Calculated properties

We ran PBEsol ΔSCF on r2SCAN+rVV10 geometries on a surface Rh atom (bonded to 9 Rh, and to Ta of the adsorbate; 0.1 Å below the adsorbate-free surface's top heavy atom) beside intact adsorbed TaCl5 on clean Rh(111) surface (at a coverage of 1.01/nm²) (remark: its lab check passed, but had no case like this) and found that its Rh 3d5/2 binding energy (referenced to the Fermi level, calibrated to one measured line) is 306.97 eV and its Rh 3d5/2 binding energy shift relative to the substrate peak is -0.25 eV.